Calculated properties

Crystal  Space group  Method  Result
Au4SnSb  No. 1  DFT-r2SCAN  modulus of rigidity 12.8 GPa; elastic modulus (E) 36.6 GPa; Poisson's ratio 0.43; mass density 12.7 g/cc; K 91.1 GPa; universal elastic anisotropy index 1.2
Ac2O3 (actinium oxide)  No. 164  DFT-r2SCAN  bulk modulus 108 GPa